Calculated properties

HSE06 hybrid DFT gives a pair made of La substituting for Hf and H in an interstitial position (La$_\text{Hf}$–H$_\text{i}$) in HfSiO$_4$ (I4$_1$/amd) (charge +1, spin 1/2, about C1 symmetry, nucleus: H with 1 O at 0.99 Å and 1 La at 2.64 Å, part of the defect, 6.73 Å from the atom with the most spin) (remark: the defect's images may have set the spin's place) a weakest principal component of the ¹H hyperfine interaction of -0.24 MHz, a median-magnitude eigenvalue of A(¹H) of -0.32 MHz and a ¹H principal hyperfine coupling constant (largest in magnitude) of 0.59 MHz. RPBE gives As on the Si site at the tetragonal MoSi$_2$(110)/O-terminated α-quartz SiO$_2$(0001) coincidence interface (areal solute density 1/1.59 nm⁻², commensurate 9:7 surface cells, θ = 19°, ε(SiO$_2$) = 4.4%, 4%) (remark: the same calculation in r2SCAN missed its lab check; an idealized interface, with no sites tried inside the SiO2; the partner has distorted; the conductor would break within itself first; the fracture surfaces are metastable; the bare oxygen-rich face may have a lower form) a Δ(2γ_int) per solute atom in the Rice-Wang model, solute on the MoSi$_2$ fracture surface (negative = embrittling) of -1.39 eV. r2SCAN meta-GGA gives an O atom (bonded to 2 In and 2 Ga; 2.73 Å from the defect) at an O vacancy holding two H (charge +2; as one H on metal and a hydroxyl; the missing O was bonded to 2 In, 1 Ga and 1 Zn; nearest metals Zn at 1.8 Å, Ga at 1.9 Å, In at 2.8 Å, In at 2.8 Å and In at 3.2 Å) in In-Ga-Zn oxide (amorphous, 3:2:1 metal atomic ratio) (remark: not checked against measurements; a learned potential made the glass; without the cell's charged background, about 0.2 eV higher per unit of positive charge; with the core hole its sign may differ) an O 1s binding energy shift in the initial-state approximation, relative to the O mean in the pristine film of 0.66 eV and an initial-state contribution to the O 1s binding energy shift, referenced to the same atom with no defect present of 0.28 eV. rev-vdW-DF2 predicts that the band of the rock of CH2 bonded to two C (the lower in wavenumber of 2 such; one mode per cell) at the reacting site after the step O-H* + Ir(MeCp)(chd) → O-Ir(chd)* + MeCpH (chd = 1,3-cyclohexadiene) on α-cristobalite SiO2(101) with 4.9 single silanols per nm² (1.6 nm² cell) (remark: such values missed their lab check in r2SCAN+rVV10; the product may have lower forms) has a vibrational frequency in the harmonic approximation of 771 cm-1. r2SCAN+rVV10 predicts that the removal of one surface atom as NH3(g) on reconstructed clean β-Si$_3$N$_4$(0001) surface after adsorption of 6.0 HF molecules per nm² (lateral cell area of 1.50 nm²) (remark: not checked against measurements; a rebuilt layer, which a real surface needn't reach; an upper bound) has a ΔE$_{rem}$ (minimum over sites found, any ligands supplied by the surface) of 6.07 eV. one-shot HSE06 on r2SCAN+rVV10 orbitals and geometries gives an m-ZrO$_2$ (111) slab in vacuum (P21/c, 6 cation layers) (bare, doped with 2 N for O and 1 O vacancy per 49 Å² cell, dopants in the second cation layer) (remark: not checked against measurements; includes a lasting rearrangement of the host; includes a move of the O vacancy to the surface) a N solution energy E$_{sol}$ (NH$_3$ as source, H$_2$O as by-product) of 2.580 eV per N. CCSD(T)//ωB97X-D3(BJ) gives the gas-phase dissociative electron attachment e⁻ + BCl2(dmae) → BCl(dmae) + Cl⁻ (dmae: 2-dimethylaminoethoxo) (remark: not checked against measurements) a thermochemical threshold at 0 K of 1.63 eV. r2SCAN+rVV10 gives a surface O atom (bonded to 3 Al; 1.3 Å below the adsorbate-free surface's top heavy atom) beside intact adsorbed acetic acid on bare amorphous Al2O3 (coverage 0.90 per nm²) (remark: one small patch, and a learned potential made the glass; at best metastable, as a reacted form is lower) a smallest bonded O–Al distance of 1.71 Å and a distance from O to its farthest bonded Al neighbor of 1.97 Å.